DFT results

Formula & Space group & Case & Method & Density of states within about 0.2 eV of the Fermi level [states/eV per atom] \\
\hline
WZnAl2 & I-4m2 & (100) surface, 5.5 Å film & r2SCAN+D3(BJ) & 0.740 \\
PtSi & - & (110) film, about 8 Å thick, with Ge for the outermost Si & r2SCAN-L & 0.457 \\
Ti2RhS4 & C2/m & (001) surface, 10.4 Å film & PBEsol & 0.552 \\
tetragonal Ni₂Zr₂Sc & P4/mbm, No. 127 & (100) facet, film thickness 14.5 Å & HSE06 & 0.626 \\